Calculated properties

formula & case & method & remark & result \\
\hline
reaction Ti(CH3CH(CH2)CH3)CpCl2* → TiCpCl2* + CH3CH(CH2)CH3* on Al-terminated Al3Ti(110) & - & harmonic transition-state theory on optB88-vdW//rev-vdW-DF2 & the same calculation in rev-vdW-DF2 missed its lab check on barriers; the saddle is mainly another motion than the bond's breaking & log₁₀ of the forward rate constant kf (s⁻¹) at 200 °C 5.8; log₁₀ of the forward rate constant kf (s⁻¹) at 300 °C 7.1; log₁₀ of the forward rate constant kf (s⁻¹) at 400 °C 8.0; 300 °C reverse rate constant per site at unit coverages, log10(k/s⁻¹) -0.3 \\
bare Si0.5Ge0.5(100)-p(2×2) with asymmetric dimers & recoil ejection of Ge from the surface, kick 50° from the outward normal at a random open azimuth to the Ge atom, which has 2 Ge-Ge and 1 Ge-Si bonds to the surface and is outermost, 1.22 nm² cell at 0 K, one trajectory after a recoil of 11.74 eV & r²SCAN molecular dynamics & - & maximum restoring force F_max on Ge 2.43 eV/Å; Ge rise at F_max 0.85 Å; emission angle with respect to the normal at the moment the germanium escapes the surface 75 deg; surface-parallel component of the Ge kinetic energy at escape 5.46 eV; slab kinetic energy at the moment of Ge escape 0.26 eV; max. displacement in the slab as the Ge gets clear 0.58 Å \\
EtSH adsorbed on a free monolayer of WS2 & associative (non-dissociative) adsorption at 0.72 nm⁻² & RPBE-D3//r²SCAN+rVV10 & not checked against measurements & adsorbate binding energy Eb (more negative = stronger binding) -0.39 eV \\
gaseous TaF5(OH2) & name: aquapentafluorotantalum & ωB97M-V//ωB97X-D3(BJ) & - & change in cation energy upon geometry optimization from the neutral structure (cation rearranges) -2.05 eV; energy change on structural relaxation of the anion after vertical electron attachment -0.62 eV \\
α-cristobalite SiO2(101) with 4.9 single silanols per nm² & surface O atom (bonded to H and Si, and to Hf of the adsorbate; level with the adsorbate-free surface's top heavy atom) beside the adsorbed product of the step O-Hf(NEtMe)3* + O3 → O-Hf(NEtMe)2(NMeCHMe-OOOH)* (earlier: Hf(NEtMe)4 binds at O-H and loses NEtMe as HNEtMe), coverage 0.61 per nm² & HSE06 ΔSCF on r²SCAN+rVV10 geometries & its lab check passed, but had no case like this; the product may have lower forms & BE(O 1s) relative to E_vac of the surface prior to adsorption (single-line experimental calibration) 538.90 eV; oxygen 1s core-electron binding energy shift (ΔCEBE) from the same level in the substrate 0.94 eV \\
gaseous InMe2F⁻ & doublet, anion of: fluorodimethylindium & ωB97X-D3(BJ) & - & Hirshfeld charge on In 0.16 e; Hirshfeld group charge of each methyl ligand -0.34 e; Hirshfeld charge on F -0.48 e; Hirshfeld spin density on In 0.73; unpaired spin population on each methyl ligand from Hirshfeld analysis 0.12; Hirshfeld spin density on F 0.03 \\
β-Si3N4(0001) surface with 6.0 NH2 and 6.0 NH groups per nm² & C atom (in C4H12NSi; bonded to 3 H and Si; one of 2 alike) of the adsorbed product of the step N-H* + SiMe2(NMe2)2 → N-SiMe2(NMe2)* + HNMe2, coverage 0.67 × 10¹⁴ cm⁻² & HSE06 ΔSCF on r²SCAN+rVV10 geometries & its lab check passed, but had no case like this; the product may have lower forms & BE(C 1s) relative to E_vac of the surface prior to adsorption (single-line experimental calibration) 288.33 eV \\
reaction Ru(dmbd)(CO)3* + O* → Ru(CO)3* + CH3C(CH2)C(CH2)(CH3)O* on Ru(10-11) & dmbd: 2,3-dimethylbutadiene & rev-vdW-DF2 & this method puts whole depositions too far uphill; a ligand is bound by another atom than usual & surface reaction energy ΔE, each adsorbate in its own cell 0.79 eV \\
clean (110) surface of tungsten & tricarbonyl(trimethylenemethane)ruthenium adsorbed on a full inhibitor layer of aniline (bound by aniline → C6H6N* + ½ H2; 2.0 per nm²), less one molecule per cell,, 1.48 nm² surface unit cell & r²SCAN+rVV10 & not checked against measurements; the adsorbed molecule has taken so much charge that it has all but reacted & molecular adsorption energy (negative if bound) -6.15 eV \\
InP:C (F-43m, N_C = 3.1×10²⁰ cm⁻³, 1.56% of P sites) & non-SOC calculation, ordered array of charge-neutral dopants, undoped r2SCAN+rVV10 cell parameters & r2SCAN & not checked against measurements & doped-to-undoped band velocity ratio at the Fermi surface, corrected for supercell band folding 0.98; Bloch spectral weight of the unfolded band at the Fermi level EF 98 %; proportion of the band's wavefunction weight on C sites at E = EF 1.7 %; contribution of the replaced host atom to the band at the Fermi surface before doping 1.2 % \\
the gas-phase ligand exchange IrH(CO)4 + SiH2Cl2 → IrCl(CO)4 + SiH3Cl & - & PW6B95-D3(BJ)//ωB97X-D3(BJ) & not checked against measurements & ΔH_rxn at 298 K 96.3 kJ mol⁻¹ \\
ferroelectric orthorhombic ZrO2 & Ru on the Zr site (Ru_Zr), under the most favourable growth conditions for the dopant, Δμ_Ru = 0 eV and Δμ_Zr = -7.6 eV relative to the elemental phases & r²SCAN with HSE06 band edges & not checked against measurements & formation energy E_f of the defect with charge -3 for a Fermi level at the top of the valence band 12.70 eV; formation energy E_f of the defect with charge -4 for a Fermi level at the top of the valence band 16.89 eV; defect formation energy at mid-gap 1.46 eV \\
amorphous Al2O3 with 7.2 OH per nm² & reaction SnCl4 → SnCl3* + Cl*, 1.11 nm² cell & r²SCAN+rVV10 & this method missed its lab check on barriers; one patch of a glass that a learned potential made; other bonds change too; the slab has a lower form & surface reaction barrier starting from the adsorbed state 0.56 eV; ΔETS (vs. separated reactants) -1.04 eV \\
HCOOH on the TiN(111) surface with a full monolayer of O substituting for the next N layer & associative (non-dissociative) adsorption at 1.08 nm⁻² & r²SCAN+rVV10 & an idealized termination; at best metastable, as a reacted form is lower in r2SCAN+rVV10; a bond of the surface opens & Bader net charge on the adsorbed molecule or its fragments 0.06 e; Φ(with adsorbate) − Φ(without adsorbate) -1.88 eV \\
pristine molybdenum (110) substrate & surface Mo atom (bonded to H and 10 Mo, and to C of the adsorbate; level with the adsorbate-free surface's top heavy atom) beside reacted AlEt3 (split into C4H10Al (on Mo) and C2H5 (on Mo)), coverage 0.89 × 10¹⁴ cm⁻² & RPBE ΔSCF on r²SCAN+rVV10 geometries & its lab check passed, but had no case like this; other products may be lower & Mo 3d5/2 binding energy (referenced to the Fermi level, calibrated to one measured line) 227.74 eV; molybdenum 3d5/2 core-electron binding energy shift (ΔCEBE) from the same level in the substrate -0.15 eV \\
O-site vacancy in 1:1 Ga:Zn amorphous oxide (cation atomic ratio) & averaged across sites, EF at the CBM, relative to half the O2 energy & DD-PBE0 & a learned potential made the glass; not checked against measurements & defect formation energy, q = +2 5.74 eV; defect formation energy, q = 0 3.89 eV \\